DFT results

[transition-state theory with Eckart tunneling on r2SCAN-D4//ωB97X-D3(BJ)] the gas-phase abstraction Zn(C2H5)2 + OH → Zn(CH3CH)(C2H5) + H2O (remark: in ωB97M-V at 300 °C it's limited by collisions, so only an upper bound; overstated, as the saddle lies below the reactants): log₁₀ of the rate coefficient in cm³ molecule⁻¹ s⁻¹ at 100 °C in the high-pressure limit = -9.2, log₁₀ of the rate coefficient in cm³ molecule⁻¹ s⁻¹ at 200 °C in the high-pressure limit = -9.2, log₁₀ of the rate coefficient in cm³ molecule⁻¹ s⁻¹ at 300 °C in the high-pressure limit = -9.2, log₁₀ of the rate coefficient in cm³ molecule⁻¹ s⁻¹ at 400 °C in the high-pressure limit = -9.1
[transition-state theory with Eckart tunneling on PBE0-D3(BJ)//ωB97X-D3(BJ)] the gas-phase ligand exchange TaBr5 + SiH3N(CH3)2 → Ta(N(CH3)2)Br4 + SiH3Br (remark: not checked against measurements): log₁₀ of the rate coefficient in cm³ molecule⁻¹ s⁻¹ at 100 °C in the high-pressure limit = -19.6, log₁₀ of the rate coefficient in cm³ molecule⁻¹ s⁻¹ at 200 °C in the high-pressure limit = -19.0, log₁₀ of the rate coefficient in cm³ molecule⁻¹ s⁻¹ at 300 °C in the high-pressure limit = -18.5, log₁₀ of the rate coefficient in cm³ molecule⁻¹ s⁻¹ at 400 °C in the high-pressure limit = -18.1
[transition-state theory with Eckart tunneling on PBE0-D3(BJ)//ωB97X-D3(BJ)] gas-phase oxidative-addition pathway from PtCl2(CO)2 + HCl to PtHCl3(CO)2 (remark: the same calculation in ωB97M-V missed its lab check on rates; may be far slower at low pressure): log₁₀ of the rate coefficient in cm³ molecule⁻¹ s⁻¹ at 100 °C in the high-pressure limit = -40.8, log₁₀ of the rate coefficient in cm³ molecule⁻¹ s⁻¹ at 200 °C in the high-pressure limit = -35.0, log₁₀ of the rate coefficient in cm³ molecule⁻¹ s⁻¹ at 300 °C in the high-pressure limit = -31.1, log₁₀ of the rate coefficient in cm³ molecule⁻¹ s⁻¹ at 400 °C in the high-pressure limit = -28.4
[transition-state theory with Eckart tunneling on r2SCAN-D4//ωB97X-D3(BJ)] the gas-phase insertion Ti(CH3)Cl3 + SiH2 → Ti(SiH2Cl)(CH3)Cl2 (remark: the same calculation in ωB97M-V missed its lab check on rates; in ωB97M-V at 300 °C it's limited by collisions, so only an upper bound; overstated, as the saddle lies below the reactants; may be far slower at low pressure): log₁₀ of the rate coefficient in cm³ molecule⁻¹ s⁻¹ at 100 °C in the high-pressure limit = -9.4, log₁₀ of the rate coefficient in cm³ molecule⁻¹ s⁻¹ at 200 °C in the high-pressure limit = -9.3, log₁₀ of the rate coefficient in cm³ molecule⁻¹ s⁻¹ at 300 °C in the high-pressure limit = -9.3, log₁₀ of the rate coefficient in cm³ molecule⁻¹ s⁻¹ at 400 °C in the high-pressure limit = -9.2
[transition-state theory with Eckart tunneling on r2SCAN-D4//ωB97X-D3(BJ)] gas-phase reaction SiCl3(CH2CH2CH3) + Si(OH)(OSiH3)3 → SiCl2(OH)(CH2CH2CH3) + SiCl(OSiH3)3, second reactant: a molecular model of a lone silanol; surface modeled: silica (remark: not checked against measurements; part of the path wasn't followed, so the barrier may be higher; a lower saddle may exist): log₁₀ of the rate coefficient in cm³ molecule⁻¹ s⁻¹ at 100 °C in the high-pressure limit = -30.1, log₁₀ of the rate coefficient in cm³ molecule⁻¹ s⁻¹ at 200 °C in the high-pressure limit = -27.5, log₁₀ of the rate coefficient in cm³ molecule⁻¹ s⁻¹ at 300 °C in the high-pressure limit = -25.8, log₁₀ of the rate coefficient in cm³ molecule⁻¹ s⁻¹ at 400 °C in the high-pressure limit = -24.6
[transition-state theory with Eckart tunneling on PBE0-D3(BJ)//ωB97X-D3(BJ)] the gas-phase abstraction Si(CH3)3(N(CH3)2) + H → Si(CH3)3(N(CH2)(CH3)) + H2: log₁₀ of the rate coefficient in cm³ molecule⁻¹ s⁻¹ at 100 °C in the high-pressure limit = -10.6, log₁₀ of the rate coefficient in cm³ molecule⁻¹ s⁻¹ at 200 °C in the high-pressure limit = -10.6, log₁₀ of the rate coefficient in cm³ molecule⁻¹ s⁻¹ at 300 °C in the high-pressure limit = -10.5, log₁₀ of the rate coefficient in cm³ molecule⁻¹ s⁻¹ at 400 °C in the high-pressure limit = -10.5
[transition-state theory with Eckart tunneling on PW6B95-D3(BJ)//ωB97X-D3(BJ)] gas-phase insertion Pt(CH3)2(cod) + SiF2 → Pt(SiF2CH3)(CH3)(cod), cod: 1,5-cyclooctadiene (remark: the same calculation in ωB97M-V missed its lab check on rates; overstated, as the saddle lies below the reactants; may be far slower at low pressure): log₁₀ of the rate coefficient in cm³ molecule⁻¹ s⁻¹ at 100 °C in the high-pressure limit = -11.1, log₁₀ of the rate coefficient in cm³ molecule⁻¹ s⁻¹ at 200 °C in the high-pressure limit = -12.0, log₁₀ of the rate coefficient in cm³ molecule⁻¹ s⁻¹ at 300 °C in the high-pressure limit = -12.6, log₁₀ of the rate coefficient in cm³ molecule⁻¹ s⁻¹ at 400 °C in the high-pressure limit = -13.0
[transition-state theory with Eckart tunneling on r2SCAN-D4//ωB97X-D3(BJ)] ligand-exchange pathway from Nb(CH3)3Cl2 + Si2H6 to NbH(CH3)3Cl + SiH3SiH2Cl in the gas phase (remark: not checked against measurements): log₁₀ of the rate coefficient in cm³ molecule⁻¹ s⁻¹ at 100 °C in the high-pressure limit = -28.7, log₁₀ of the rate coefficient in cm³ molecule⁻¹ s⁻¹ at 200 °C in the high-pressure limit = -25.7, log₁₀ of the rate coefficient in cm³ molecule⁻¹ s⁻¹ at 300 °C in the high-pressure limit = -23.7, log₁₀ of the rate coefficient in cm³ molecule⁻¹ s⁻¹ at 400 °C in the high-pressure limit = -22.2
[transition-state theory with Eckart tunneling on PW6B95-D3(BJ)//ωB97X-D3(BJ)] gas-phase insertion Si(CH3)3(N(CH3)2) + SiCl2 → CH3N(CH3)Si(CH3)2SiCl2CH3 (remark: the same calculation in ωB97M-V missed its lab check on rates; may be far slower at low pressure): log₁₀ of the rate coefficient in cm³ molecule⁻¹ s⁻¹ at 100 °C in the high-pressure limit = -27.4, log₁₀ of the rate coefficient in cm³ molecule⁻¹ s⁻¹ at 200 °C in the high-pressure limit = -25.1, log₁₀ of the rate coefficient in cm³ molecule⁻¹ s⁻¹ at 300 °C in the high-pressure limit = -23.6, log₁₀ of the rate coefficient in cm³ molecule⁻¹ s⁻¹ at 400 °C in the high-pressure limit = -22.4
[transition-state theory with Eckart tunneling on PBE0-D3(BJ)//ωB97X-D3(BJ)] reaction Hf(N(CH3)2)4(g) + SiH4(g) → Hf(N(CH3)2)3(SiH3)(g) + HN(CH3)2(g) (remark: not checked against measurements): log₁₀ of the rate coefficient in cm³ molecule⁻¹ s⁻¹ at 100 °C in the high-pressure limit = -25.6, log₁₀ of the rate coefficient in cm³ molecule⁻¹ s⁻¹ at 200 °C in the high-pressure limit = -22.9, log₁₀ of the rate coefficient in cm³ molecule⁻¹ s⁻¹ at 300 °C in the high-pressure limit = -21.1, log₁₀ of the rate coefficient in cm³ molecule⁻¹ s⁻¹ at 400 °C in the high-pressure limit = -19.8
[transition-state theory with Eckart tunneling on ωB97M-V//ωB97X-D3(BJ)] the gas-phase ligand exchange TaF5 + SiCl4 → TaClF4 + SiCl3F (remark: not checked against measurements): log₁₀ of the rate coefficient in cm³ molecule⁻¹ s⁻¹ at 100 °C in the high-pressure limit = -21.9, log₁₀ of the rate coefficient in cm³ molecule⁻¹ s⁻¹ at 200 °C in the high-pressure limit = -20.4, log₁₀ of the rate coefficient in cm³ molecule⁻¹ s⁻¹ at 300 °C in the high-pressure limit = -19.3, log₁₀ of the rate coefficient in cm³ molecule⁻¹ s⁻¹ at 400 °C in the high-pressure limit = -18.6
[transition-state theory with Eckart tunneling on ωB97M-V//ωB97X-D3(BJ)] homogeneous gas reaction AlF3 + H → AlF2 + HF (abstraction by H): log₁₀ of the rate coefficient in cm³ molecule⁻¹ s⁻¹ at 100 °C in the high-pressure limit = -21.8, log₁₀ of the rate coefficient in cm³ molecule⁻¹ s⁻¹ at 200 °C in the high-pressure limit = -19.3, log₁₀ of the rate coefficient in cm³ molecule⁻¹ s⁻¹ at 300 °C in the high-pressure limit = -17.7, log₁₀ of the rate coefficient in cm³ molecule⁻¹ s⁻¹ at 400 °C in the high-pressure limit = -16.5
[transition-state theory with Eckart tunneling on ωB97M-V//ωB97X-D3(BJ)] gas-phase oxidative-addition pathway from MoBr4 + H2 to MoH2Br4 (remark: this method missed its lab check on rates; part of the path wasn't followed, so the barrier may be higher; needs a change of spin, so may be far slower; may be far slower at low pressure; a path in another spin may be far faster): singlet-channel log₁₀[k∞(100 °C)/(cm³ molecule⁻¹ s⁻¹)] = -39.0, singlet-channel log₁₀[k∞(200 °C)/(cm³ molecule⁻¹ s⁻¹)] = -33.3, singlet-channel log₁₀[k∞(300 °C)/(cm³ molecule⁻¹ s⁻¹)] = -29.5, singlet-channel log₁₀[k∞(400 °C)/(cm³ molecule⁻¹ s⁻¹)] = -26.9
[transition-state theory with Eckart tunneling on r2SCAN-D4//ωB97X-D3(BJ)] homogeneous gas reaction RuCl2(CO)3 + H → RuCl(CO)3 + HCl (abstraction by H) (remark: not checked against measurements; in ωB97M-V at 300 °C it's limited by collisions, so only an upper bound; overstated, as the saddle lies below the reactants): log₁₀ of the rate coefficient in cm³ molecule⁻¹ s⁻¹ at 100 °C in the high-pressure limit = -8.7, log₁₀ of the rate coefficient in cm³ molecule⁻¹ s⁻¹ at 200 °C in the high-pressure limit = -8.6, log₁₀ of the rate coefficient in cm³ molecule⁻¹ s⁻¹ at 300 °C in the high-pressure limit = -8.6, log₁₀ of the rate coefficient in cm³ molecule⁻¹ s⁻¹ at 400 °C in the high-pressure limit = -8.5
[transition-state theory with Eckart tunneling on PBE0-D3(BJ)//ωB97X-D3(BJ)] homogeneous gas reaction Al(CH3)3 + H → Al(CH2)(CH3)2 + H2 (abstraction by H): log₁₀ of the rate coefficient in cm³ molecule⁻¹ s⁻¹ at 100 °C in the high-pressure limit = -12.3, log₁₀ of the rate coefficient in cm³ molecule⁻¹ s⁻¹ at 200 °C in the high-pressure limit = -11.8, log₁₀ of the rate coefficient in cm³ molecule⁻¹ s⁻¹ at 300 °C in the high-pressure limit = -11.5, log₁₀ of the rate coefficient in cm³ molecule⁻¹ s⁻¹ at 400 °C in the high-pressure limit = -11.2
[transition-state theory with Eckart tunneling on ωB97M-V//ωB97X-D3(BJ)] gas-phase ligand exchange Ir(C2H4)2Cp + AlH3 → IrH(C2H4)2 + AlH2Cp (remark: not checked against measurements; one step's saddle wasn't found in DFT): log₁₀ of the rate coefficient in cm³ molecule⁻¹ s⁻¹ at 100 °C in the high-pressure limit = -22.4, log₁₀ of the rate coefficient in cm³ molecule⁻¹ s⁻¹ at 200 °C in the high-pressure limit = -19.2, log₁₀ of the rate coefficient in cm³ molecule⁻¹ s⁻¹ at 300 °C in the high-pressure limit = -17.8, log₁₀ of the rate coefficient in cm³ molecule⁻¹ s⁻¹ at 400 °C in the high-pressure limit = -17.1